- HfO<sub>2</sub> on (001)-oriented Si, Hf atom (bonded to 6 O at 1.99 to 2.52 Å; 2.8 Å from the defect's centre; 2.7 Å into the amorphous HfO2 from the interface) at an O vacancy (charge +2; 2.7 Å into the amorphous HfO2 from the interface) in a stack: HSE (remark: one small model of the interface; includes a wider rearrangement of the stack; atoms move off their sites) ground-state intrinsic atomic orbital charge q<sub>IAO</sub> of Hf 1.55 e